Simulation summary

[DFT-LDA] Rb2Zn2OSeS (Cm): electron band mass = 0.22 m_0
[DFT (r2SCAN)] tetragonal MgIr2In (P4/mmm): theoretical density = 13.80 g/cm³, ⟨dNN⟩ = 2.735 Å, a-axis length = 4.446 Å, lattice constant c = 3.189 Å, average distance from the Mg site to its 12 nearest neighbors = 2.871 Å
[DFT (PBEsol)] TiVC (Pmn21): speed of sound (longitudinal, polycrystalline) = 8.668 km/s, S-wave velocity of the polycrystalline material = 4.882 km/s, Debye temperature (elastic) = 710.8 K
[MS1] monoclinic TiSn2Se6 (C2/m), (001) biaxial strain, ε∥ = -3%, ε⊥ = 0: calculated bandgap = 0.0 eV
[DFT (PBEsol)] tetragonal NiAg2In (I4/mmm), at the lattice parameters of AuAg2In: lowest zone-center optical phonon frequency (negative if imaginary) = 70.46 cm⁻¹
[MACE-MPA-0 (machine-learned potential)] ScZrP2 (R-3m) (remark: without LO-TO splitting): top zone-centre optical mode = 347 cm⁻¹
[DFT (r2SCAN)] hexagonal Ti4C2AsSe (P-6m2): formation energy per atom = -1.2 eV/atom
[LAK] cubic TiOsAl2 (F-43m): directionally averaged hole effective mass (harmonic mean) = 0.558 m_0
[DFT (r2SCAN)] monoclinic KLa2RuO6 (C2/m) (remark: not the ground state): net magnetic moment μ = 0.3 μB/atom
[rVV10] trigonal AlSF (P3m1): ω_max(Γ) of the simulation cell = 778.2 cm⁻¹
[rVV10] monoclinic ScInSb2Se2Te4 (Pm) (remark: without LO-TO splitting): top zone-centre optical mode = 212 cm⁻¹
[LAK] FeRu3Ga12 (Amm2), +1.2% biaxial strain in the (001) plane: calculated bandgap = 0.8 eV